Calculated properties

At the r2SCAN+rVV10 level, CsZnCl3 (Pm-3m) shows a K of 45 GPa, a G of 24 GPa and a modulus of elasticity of 62 GPa.